Computed values

Formula & Space group & Case & Method & Result & observed \\
\hline
CaIn$_2$P$_2$ & P6$_3$/mmc, #194 & - & DFT (r2SCAN) & volumetric mass density 4.44 g/cm3; ΔE vs. competing phases -69 meV atom⁻¹; E$_{coh}$ 3.51 eV/atom & - \\
Ti$_6$Ge$_5$ & Ibam, #72 & - & DFT (r2SCAN) & volumetric mass density 6.19 g/cm3; ΔE vs. competing phases 15 meV atom⁻¹; E$_{coh}$ 5.02 eV/atom; density of states at the Fermi level 0.85 per eV per atom & - \\
Pd$_5$Au & Cmmm, #65 & - & r²SCAN+rVV10 & volumetric mass density 13.30 g/cm3; ΔE vs. competing phases 5 meV atom⁻¹; E$_{coh}$ 4.35 eV/atom; density of states at the Fermi level 1.40 per eV per atom & - \\
defect chalcopyrite zinc aluminum telluride & - & - & DFT (r2SCAN) & volumetric mass density 4.81 g/cm3; ΔE vs. competing phases -15 meV atom⁻¹; E$_{coh}$ 3.11 eV/atom & density 4.95 g/cm³ (defect chalcopyrite (uncertain)) \\
LaPd$_6$Sn$_4$ & P-6m2, #187 & - & DFT (r2SCAN) & volumetric mass density 9.68 g/cm3; ΔE vs. competing phases 15 meV atom⁻¹; E$_{coh}$ 4.44 eV/atom; density of states at the Fermi level 0.52 per eV per atom & - \\
silicon monosulfide (SiS) & Pnma, #62 & without spin polarization & r²SCAN+D4 & volumetric mass density 2.63 g/cm3; density of states at the Fermi level 0.029 per eV per atom & SiS (phase not stated): density 1.85 g/cm³ \\
Ag$_{10}$Si$_4$O$_{13}$ & P-1, #2 & - & DFT (r2SCAN) & volumetric mass density 6.32 g/cm3; ΔE vs. competing phases 23 meV atom⁻¹; E$_{coh}$ 4.53 eV/atom & - \\
AgTi$_3$Se$_6$ & R-3, #148 & - & DFT (r2SCAN) & volumetric mass density 5.40 g/cm3; ΔE vs. competing phases 21 meV atom⁻¹; E$_{coh}$ 4.36 eV/atom; density of states at the Fermi level 0.45 per eV per atom & - \\
SrCu$_9$Zn$_2$ & I4$_1$/amd, #141 & - & DFT (r2SCAN) & volumetric mass density 7.79 g/cm3; ΔE vs. competing phases 29 meV atom⁻¹; E$_{coh}$ 3.37 eV/atom; density of states at the Fermi level 0.32 per eV per atom & - \\
BN & F-43m & - & DFT (r2SCAN) & volumetric mass density 3.50 g/cm3; ΔE vs. competing phases 59 meV atom⁻¹; E$_{coh}$ 6.81 eV/atom & density 3.48 g/cm³ (cubic, zincblende, theoretical density), cohesive energy 6.5 eV per atom (cubic, corrected for zero-point energy) \\
GaMo$_4$S$_8$ & F-43m, #216 & - & DFT (r2SCAN) & volumetric mass density 5.03 g/cm3; ΔE vs. competing phases -10 meV atom⁻¹; E$_{coh}$ 4.69 eV/atom & - \\
CsYP4O12 & C2/c & - & r²SCAN+rVV10 & volumetric mass density 3.68 g/cm3; ΔE vs. competing phases 13 meV atom⁻¹; E$_{coh}$ 5.68 eV/atom & - \\